DFT results

formula & system & method & remark & quadrupole coupling C_Q of ¹⁷O [MHz] & field-gradient asymmetry η \\
\hline
low-density amorphous structure of InGaZnO4 at 4.75 grams per cubic centimetre & O atom (bonded to 2 In and 2 Zn; 3.26 Å from the defect) at interstitial H (charge +1; as a hydroxyl; nearest metals Zn at 2.5 Å, In at 2.6 Å, Zn at 2.6 Å, In at 2.8 Å and In at 3.0 Å) & r2SCAN meta-GGA & such values missed their lab check; a learned potential made the glass & -1.35 & 0.89 \\